Task: estimate the DFT (PBEsol) result for tetragonal ordered LaSe0.8S0.2 (I4/mmm) (remark: without LO-TO splitting).
Answer: top zone-centre optical mode 263 cm-1

Q: What does DFT (PBEsol) give for Pd2Si (Fm-3m) (remark: without LO-TO splitting)?
A: The top zone-centre optical mode is 325 cm-1.

Q: What does PET-OMat-S (machine-learned potential) give for Rh5Ni4 (I4/mmm) (remark: without LO-TO splitting)?
A: The top zone-centre optical mode is 234 cm-1.

Task: estimate the MACE-MPA-0 (machine-learned potential) result for hexagonal Sc2GeTe (P6_3/mmc) (remark: without LO-TO splitting).
Answer: top zone-centre optical mode 246 cm-1

Q: What does DFT (PBEsol) give for monoclinic BaAuBiSe3 (P2_1/m) (remark: without LO-TO splitting)?
A: The top zone-centre optical mode is 159 cm-1.

Q: What does DFT (PBEsol) give for orthorhombic Cr4N (Fdd2) (remark: without LO-TO splitting)?
A: The top zone-centre optical mode is 718 cm-1.

Q: What does DFT (PBEsol) give for rhombohedral SrIrRh2Ga4 (R-3m) (remark: without LO-TO splitting)?
A: The top zone-centre optical mode is 226 cm-1.

Task: estimate the PET-MAD-S 1.6 (machine-learned potential) result for Zr3Ir2AuAl3 (P-62m) (remark: without LO-TO splitting).
Answer: top zone-centre optical mode 319 cm-1

Q: What does BLYP+D3(BJ) give for hexagonal LaFI2 (P6_3/mmc) (remark: without LO-TO splitting)?
A: The top zone-centre optical mode is 268 cm-1.

Task: estimate the PET-MAD-S 1.6+D3(BJ) (machine-learned potential) result for Cu2TeBr6 (R-3) (remark: without LO-TO splitting).
Answer: top zone-centre optical mode 207 cm-1

Task: estimate the PET-MAD-S 1.6 (machine-learned potential) result for trigonal Rb2KAt3 (P-3m1) (remark: without LO-TO splitting).
Answer: top zone-centre optical mode 105 cm-1

Q: What does EAM (force field) give for rhombohedral Ag2Cu4Al (R3m) (remark: without LO-TO splitting)?
A: The top zone-centre optical mode is 265 cm-1.

Task: estimate the DFT (PBEsol) result for tetragonal ordered ZnS0.2Se0.4Te0.4 (I-4m2) (remark: without LO-TO splitting).
Answer: top zone-centre optical mode 278 cm-1

Q: What does PET-OMat-S (machine-learned potential) give for monoclinic Pt2AuAg8 (C2/m) (remark: without LO-TO splitting)?
A: The top zone-centre optical mode is 156 cm-1.

Task: estimate the MACE-MPA-0 (machine-learned potential) result for Ag6Al (R-3) (remark: without LO-TO splitting).
Answer: top zone-centre optical mode 171 cm-1

Task: estimate the DFT (PBEsol) result for trigonal KNaPH (P3m1) (remark: without LO-TO splitting).
Answer: top zone-centre optical mode 2106 cm-1